Simulation summary

a-Si<sub>3</sub>N<sub>4</sub> with an areal density of 4.3 per nm² for NH<sub>2</sub> and 4.3 per nm² for NH, reaction N-H* + NiCp2 → N-Ni(C5H5)* + CpH (NiCp2 = bis(cyclopentadienyl)nickel), 10 Pa gas pressure, 1.16 nm² cell by transition-state theory on optB88-vdW//r²SCAN+rVV10 (remark: r2SCAN+rVV10 missed its lab check on sticking probabilities; a lower path may exist; a spin crossing wasn't calculated; its edge-sharing tetrahedra may be unusually reactive; one patch of a glass that a learned potential made; the slab has a lower form) -> Arrhenius activation energy of the surface reaction starting from the adsorbed state at 250 °C 1.03 eV, log10 of the first-order rate constant for reaction of the adsorbed species, in s⁻¹, at 250 °C 0.2, log10 of the reverse rate constant in s⁻¹ at 250 °C 6.8, log10 of the reactive uptake coefficient at 250 °C -9.4
bare Cu(110) slab, reaction RuO4 → RuO3* + O*, 10 Pa gas pressure, 1.08 nm² cell by transition-state theory on optB88-vdW//r²SCAN+rVV10 (remark: r2SCAN+rVV10 missed its lab check on sticking probabilities) -> Arrhenius activation energy of the surface reaction starting from the adsorbed state at 250 °C 0.45 eV, log10 of the first-order rate constant for reaction of the adsorbed species, in s⁻¹, at 250 °C 8.5, log10 of the reverse rate constant in s⁻¹ at 250 °C 5.8, log10 of the forward rate per site in s⁻¹ at 250 °C, ignoring the reverse reaction 4.3
hydroxyl-covered (-111) face of monoclinic-phase HfO<sub>2</sub> with 2.3 singly coordinated and 2.3 bridging OH species per nm², reaction O-H* + MoCl5 → O-MoCl4* + HCl (with that O pulled off the surface), 10 Pa gas pressure, 1.31 nm² cell by transition-state theory on rev-vdW-DF2//r²SCAN+rVV10 (remark: this method missed its lab check on sticking probabilities; a lower path may exist; includes a rearrangement of the surface; other bonds change too; with estimated vibrations) -> Arrhenius activation energy of the surface reaction starting from the adsorbed state at 250 °C 1.25 eV, log10 of the first-order rate constant for reaction of the adsorbed species, in s⁻¹, at 250 °C 0.9
TiN(111), with a full layer of O in the places of the next N, and H on one O in three, carrying the product of O-H* + WCl5 → O-WCl4* + HCl, reaction WCl4* + H2 → WHCl3* + HCl, 0.93 nm² cell, gas at 10 Pa by transition-state theory on rev-vdW-DF2//r²SCAN+rVV10 (remark: not checked against measurements; a lower path may exist; the precursor's own reaction is doubtful) -> Arrhenius activation energy of the surface reaction starting from the adsorbed state at 250 °C 0.97 eV, log10 of the first-order rate constant for reaction of the adsorbed species, in s⁻¹, at 250 °C 3.5, log10 of the reverse rate constant in s⁻¹ at 250 °C 12.5, log10 of the reactive uptake coefficient at 250 °C -13.4
Si(100) (2×1) reconstructed surface with every dimer atom capped by one H, reaction Si-H* + NiCp2 → Si-Ni(C5H5)* + CpH (NiCp2 = bis(cyclopentadienyl)nickel), 10 Pa gas pressure, 1.18 nm² cell by transition-state theory on optB88-vdW//r²SCAN+rVV10 (remark: r2SCAN+rVV10 missed its lab check on sticking probabilities; a spin crossing wasn't calculated; its electronic state is in doubt) -> Arrhenius activation energy of the surface reaction starting from the adsorbed state at 250 °C 0.69 eV, log10 of the first-order rate constant for reaction of the adsorbed species, in s⁻¹, at 250 °C 4.7, log10 of the reverse rate constant in s⁻¹ at 250 °C 8.4, log10 of the reactive uptake coefficient at 250 °C -6.2
OH-terminated amorphous SiO<sub>2</sub> (4.1 OH nm⁻²), reaction O-H* + Ru(tmm)(CO)3 → O-Ru(CO)3(tmm·H)* (Ru(tmm)(CO)3 = tricarbonyl(trimethylenemethane)ruthenium) at a full inhibitor layer of (dimethylamino)dimethyl(3,3,3-trifluoropropyl)silane (bound by SiMe2(C2H4CF3)(NMe2) + H* → SiC5H10F3* + C2H7N; 2.1 per nm²), less one molecule per cell,, 10 Pa gas pressure, 1.45 nm² cell by transition-state theory on optB88-vdW//r²SCAN+rVV10 (remark: not checked against measurements; one patch of a glass that a learned potential made; the slab has a lower form; with estimated vibrations) -> Arrhenius activation energy of the surface reaction starting from the adsorbed state at 250 °C 1.21 eV, log10 of the first-order rate constant for reaction of the adsorbed species, in s⁻¹, at 250 °C 0.5, log10 of the reverse rate constant in s⁻¹ at 250 °C 1.7, log10 of the forward rate per site in s⁻¹ at 250 °C, ignoring the reverse reaction -5.0
bare W(110) slab, reaction HfCp(NMe2)3 → C11H22HfN3* + H* (by C-H scission; HfCp(NMe2)3 = (cyclopentadienyl)tris(dimethylamido)hafnium) at a full inhibitor layer of (dimethylamino)dimethyl(octyl)silane (bound by SiMe2(nOct)(NMe2) → SiC11H26N* + CH3*; 1.3 per nm²), less one molecule per cell,, 10 Pa gas pressure, 1.48 nm² cell by transition-state theory on r²SCAN+rVV10 (remark: not checked against measurements; the inhibitors move aside, over an unknown barrier; with estimated vibrations) -> Arrhenius activation energy of the surface reaction starting from the adsorbed state at 250 °C 0.81 eV, log10 of the pre-exponential factor for the reaction from the adsorbed state in s⁻¹ at 250 °C 13.1, log10 of the first-order rate constant for reaction of the adsorbed species, in s⁻¹, at 250 °C 5.3, log10 of the reverse rate constant in s⁻¹ at 250 °C 0.7, log10 of the reactive uptake coefficient at 250 °C 0.0
bare Ru(0001) slab, reaction [C8H17O3P]H* + RuO4 → [C8H17O3P]ORuO2(OH)* at a full inhibitor layer of octylphosphonic acid (bound by OctPO3H2 → PC8H18O3* + ½ H2; 5.7 per nm²), 10 Pa gas pressure, 1.57 nm² cell by transition-state theory on rev-vdW-DF2//r²SCAN+rVV10 (remark: not checked against measurements; with estimated vibrations) -> Arrhenius activation energy of the surface reaction starting from the adsorbed state at 250 °C 1.38 eV, log10 of the first-order rate constant for reaction of the adsorbed species, in s⁻¹, at 250 °C -2.4, log10 of the reverse rate constant in s⁻¹ at 250 °C -3.3, log10 of the reactive uptake coefficient at 250 °C -11.0
bare Mo(110) slab, reaction Mo(CO)6 → Mo(CO)5* + CO* at a full inhibitor layer of 3-hexyne (bound by hexyne → C6H9* + ½ H2; 3.3 per nm²), 10 Pa gas pressure, 1.54 nm² cell by transition-state theory on r²SCAN+rVV10 (remark: not checked against measurements; an unconfirmed saddle; with estimated vibrations) -> Arrhenius activation energy of the surface reaction starting from the adsorbed state at 250 °C 1.56 eV, log10 of the pre-exponential factor for the reaction from the adsorbed state in s⁻¹ at 250 °C 9.0, log10 of the first-order rate constant for reaction of the adsorbed species, in s⁻¹, at 250 °C -6.1, log10 of the reverse rate constant in s⁻¹ at 250 °C -8.1, log10 of the reactive uptake coefficient at 250 °C -19.0
OH-terminated amorphous Al<sub>2</sub>O<sub>3</sub> (7.2 OH nm⁻²), reaction MoCl5 → MoCl5* (between the inhibitors) at a full inhibitor layer of bis(dimethylamino)dimethylsilane (bound by SiMe2(NMe2)2 + H* → SiC4H12N* + C2H7N; 1.8 per nm²), 10 Pa gas pressure, 1.11 nm² cell by transition-state theory on r²SCAN+rVV10 (remark: not checked against measurements; from a constrained structure, not a true saddle; one patch of a glass that a learned potential made; the slab has a lower form; the top may be a constrained point on the way into the layer; with estimated vibrations) -> Arrhenius activation energy of the surface reaction starting from the adsorbed state at 400 °C 0.20 eV, log10 of the reverse rate constant in s⁻¹ at 400 °C 2.3, log10 of the forward rate per site in s⁻¹ at 400 °C, ignoring the reverse reaction 2.2
bare cubic TaN(100), distorted, reaction Hf(NMe2)4 → C8H23HfN4* + H* (by C-H scission, on the surface's metal atoms; Hf(NMe2)4 = tetrakis(dimethylamido)hafnium) at a full inhibitor layer of aniline (bound by aniline → C6H6N* + ½ H2; 3.9 per nm²), 1.54 nm² cell, gas at 10 Pa by transition-state theory on r²SCAN+rVV10 (remark: not checked against measurements; from a constrained structure, not a true saddle; its electronic state is in doubt; the ideal slab's distortion is peculiar to this cell; with estimated vibrations) -> Arrhenius activation energy of the surface reaction starting from the adsorbed state at 250 °C 2.48 eV, log10 of the pre-exponential factor for the reaction from the adsorbed state in s⁻¹ at 250 °C 6.6, log10 of the first-order rate constant for reaction of the adsorbed species, in s⁻¹, at 250 °C -17.3, log10 of the reactive uptake coefficient at 250 °C -29.6